First-principles data

C8H3ClN3OS4 in Pna21 by r2SCAN+rVV10 → magnetization 0.041 T, degree of spin polarisation at the Fermi energy 69 %
Co2MnFe3(PO4)6 in R3 by r2SCAN+U → formation energy per atom -2.10 eV per atom
WFe2Ni6 in C2/m by r²SCAN → magnitude of the spin contribution to the tungsten magnetic moment in the presence of SOC 0.42 Bohr magnetons, magnitude of the spin contribution to the iron magnetic moment in the presence of SOC 2.77 Bohr magnetons, net spin moment with SOC 7.17 μB per formula unit
Sr2NiPt3Ge4 in P-4m2 by r²SCAN → mean Bader atomic volume of strontium 17.5 Å3, mean Bader atomic volume of nickel 15.7 Å3, mean Bader atomic volume of platinum 24.5 Å3, mean Bader atomic volume of germanium 17.0 Å3
Sr2Ni4Ga3Si in P-4m2 by r²SCAN → spectral reflectance R(λ) at 450 nm 50 %, spectral reflectance R(λ) at 550 nm 63 %, spectral reflectance R(λ) at 633 nm 66 %, spectral reflectance R(λ) at 650 nm 66 %
Pd8Zn3As2 in Cmmm by r²SCAN → formation energy per atom -0.40 eV per atom
Ba4SrAu2 in Ima2 by r²SCAN → electronic density of states N(EF) with SO coupling 0.75 per eV per atom
LaYS2F2 in P4mm by r²SCAN → mn* parallel to the (001) plane 0.36 m_0, effective electron mass in the c direction 1.1 m_0
Na2BaCaCl6 in R3 by r2SCAN + spin-orbit coupling → spin splitting of the valence band 0.00 meV, spin-orbit-induced spin splitting in the conduction band 0.00 meV
PuPO in Cmcm by r²SCAN → average Pu Bader charge 2.01 e, average P Bader charge -0.72 e, average O Bader charge -1.28 e
BaLaS2F in P4/nmm by r2SCAN+rVV10 → hole eff. mass (ab plane) 1.4 m_0
Ca3Ag9Al2 in Immm by r²SCAN → principal component of the electric field gradient at the aluminum site 1.68 ×10²¹ V/m², η of the EFG at Al 0.95, modulus of the aluminum nuclear quadrupole coupling e²Qq/h 5.96 MHz, position of the highest-frequency peak in the aluminum NQR spectrum 1.59 MHz